Calculations on PdGeS3 in Cmc21 with r²SCAN+rVV10 yield a nearest-neighbour bond length d(Ge–S) of 2.23 angstrom and a nearest-neighbour bond length d(Pd–S) of 2.31 angstrom.
Calculations on monoclinic PaHo2Rb2Se6 in C2/m, no. 12 with r²SCAN+rVV10 yield a nearest-neighbour bond length d(Ho–Se) of 2.85 angstrom, a nearest-neighbour bond length d(Pa–Se) of 2.87 angstrom and a nearest-neighbour bond length d(Rb–Se) of 3.42 angstrom.
With r2SCAN meta-GGA, we obtain for hexagonal PdCaGe in P-6m2, no. 187 a nearest-neighbour bond length d(Pd–Ge) of 2.50 angstrom and a nearest-neighbour bond length d(Ca–Pd) of 3.16 angstrom.
With r2SCAN meta-GGA, we obtain for trigonal AgInB2F8 in P-3, no. 147 a nearest-neighbour bond length d(B–F) of 1.40 angstrom, a nearest-neighbour bond length d(Ag–F) of 2.47 angstrom and a nearest-neighbour bond length d(In–F) of 2.96 angstrom.
With r2SCAN meta-GGA, we obtain for monoclinic Cd2CuTeO6 in C2/m, no. 12 a nearest-neighbour bond length d(Te–O) of 1.90 angstrom, a nearest-neighbour bond length d(Cu–O) of 1.96 angstrom and a nearest-neighbour bond length d(Cd–O) of 2.14 angstrom.
With r²SCAN+rVV10, we obtain for monoclinic TaCoTe2 in P2_1/c, no. 14 a NN Co–Co separation of 2.46 angstrom, a nearest-neighbour bond length d(Co–Te) of 2.55 angstrom and a nearest-neighbour bond length d(Co–Ta) of 2.61 angstrom.
With r2SCAN meta-GGA, we obtain for tetragonal ZrBiSi2O8 in I-4m2, no. 119 a nearest-neighbour bond length d(Si–O) of 1.63 angstrom, a nearest-neighbour bond length d(Zr–O) of 2.17 angstrom and a nearest-neighbour bond length d(Bi–O) of 2.24 angstrom.
Calculations on monoclinic C8H20Cl4N2Pb in P2_1/c, no. 14 with r²SCAN+rVV10 yield a nearest-neighbour bond length d(N–H) of 1.03 angstrom, a nearest-neighbour bond length d(H–C) of 1.09 angstrom, a nearest-neighbour bond length d(H–Cl) of 2.14 angstrom and a nearest-neighbour bond length d(Pb–Cl) of 2.86 angstrom.
Calculations on CaPtZnAl2 in I4mm with r2SCAN meta-GGA yield a nearest-neighbour bond length d(Pt–Al) of 2.49 angstrom, a nearest-neighbour bond length d(Pt–Zn) of 2.53 angstrom and a nearest-neighbour bond length d(Ca–Zn) of 3.16 angstrom.
With r²SCAN+rVV10, we obtain for CaSb in P63/mmc a NN Sb–Sb separation of 3.16 angstrom and a nearest-neighbour bond length d(Ca–Sb) of 3.21 angstrom.
Calculations on cubic PdGeTe in P2_13, no. 198 with r2SCAN meta-GGA yield a nearest-neighbour bond length d(Pd–Ge) of 2.56 angstrom and a nearest-neighbour bond length d(Ge–Te) of 2.70 angstrom.
With r2SCAN meta-GGA, we obtain for Sr2PtCu3Sb4 in P-4m2 a nearest-neighbour bond length d(Cu–Sb) of 2.57 angstrom, a nearest-neighbour bond length d(Pt–Sb) of 2.69 angstrom and a nearest-neighbour bond length d(Sr–Pt) of 3.42 angstrom.